DFT results

Cu3Ge5P6 (space group I-43m, #217) by r²SCAN+rVV10 → net moment 0.00 μB per atom
TaV3Te2 (space group C2/m, #12) by PBEsol → net moment 0.00 μB per atom
Co3SbTe2 (space group Cmcm, #63) by r2SCAN → net moment 0.67 μB per atom
LiLuO2 (space group R-3m, #166) by r2SCAN → net moment 0.00 μB per atom